{"compound": "NZnZr6", "space_group": "P-1, #2", "system": "neutral nitrogen-site vacancy (V_N), N-rich regime", "method": "DFT-r2SCAN", "defect formation enthalpy ΔH_f [eV]": 4.0}
{"compound": "LaYGe2O7", "space_group": "Imma", "system": "neutral O vacancy, O-rich", "method": "DFT-r2SCAN", "defect formation enthalpy ΔH_f [eV]": 5.2}
{"compound": "AgCa2Si2", "space_group": "C2/m, #12", "system": "neutral calcium-site vacancy (V_Ca), Ca-rich regime", "method": "DFT-r2SCAN", "defect formation enthalpy ΔH_f [eV]": 3.0}
{"compound": "BiO6RuTi", "space_group": "P312, #149", "system": "neutral titanium-site vacancy (V_Ti), Ti-rich regime", "method": "DFT-r2SCAN", "defect formation enthalpy ΔH_f [eV]": 11.8}
{"compound": "CaThN2", "space_group": "I41/amd", "system": "neutral N vacancy, N-rich", "method": "DFT-r2SCAN", "defect formation enthalpy ΔH_f [eV]": 3.6}
{"compound": "N14O8Si15", "space_group": "Pc, #7", "system": "neutral nitrogen-site vacancy (V_N), N-rich regime", "method": "DFT-r2SCAN", "defect formation enthalpy ΔH_f [eV]": 4.9}
{"compound": "Cu3K3Sb2", "space_group": "R-3m, #166", "system": "neutral copper-site vacancy (V_Cu), Cu-rich regime", "method": "DFT-r2SCAN", "defect formation enthalpy ΔH_f [eV]": 0.5}
{"compound": "Al3MgNb4O24Sr8", "space_group": "P4/m, #83", "system": "neutral oxygen-site vacancy (V_O), O-rich regime", "method": "DFT-r2SCAN", "defect formation enthalpy ΔH_f [eV]": 0.2}
{"compound": "AlAsO10Y4", "space_group": "Cc, #9", "system": "neutral oxygen-site vacancy (V_O), O-rich regime", "method": "DFT-r2SCAN", "defect formation enthalpy ΔH_f [eV]": 2.6}
{"compound": "Tl3Y3WO12", "space_group": "R3", "system": "neutral O vacancy, O-rich", "method": "DFT-r2SCAN", "defect formation enthalpy ΔH_f [eV]": 2.4}
{"compound": "La2O6TiV", "space_group": "P21/c, #14", "system": "neutral oxygen-site vacancy (v_O), O-rich regime", "method": "DFT-r2SCAN", "defect formation enthalpy ΔH_f [eV]": 6.2}
{"compound": "N3ScTi5", "space_group": "C2/m, #12", "system": "neutral nitrogen-site vacancy (V_N), N-rich regime", "method": "DFT-r2SCAN", "defect formation enthalpy ΔH_f [eV]": 4.8}
{"compound": "Te2W", "space_group": "Pmn21, #31", "system": "neutral tellurium-site vacancy (V_Te), Te-rich regime", "method": "r²SCAN+rVV10", "defect formation enthalpy ΔH_f [eV]": 2.3}
{"compound": "CuKRbTe4V", "space_group": "P2/c, #13", "system": "neutral copper-site vacancy (v_Cu), Cu-rich regime", "method": "r²SCAN+rVV10", "defect formation enthalpy ΔH_f [eV]": 0.9}
{"compound": "Bi2Sr5Te2", "space_group": "P21/c, #14", "system": "neutral tellurium-site vacancy (V_Te), Te-rich regime", "method": "r²SCAN+rVV10", "defect formation enthalpy ΔH_f [eV]": 4.5}
{"compound": "FeIr2Li", "space_group": "Fm-3m, #225", "system": "neutral iron-site vacancy (V_Fe), Fe-rich regime", "method": "DFT-r2SCAN", "defect formation enthalpy ΔH_f [eV]": 3.0}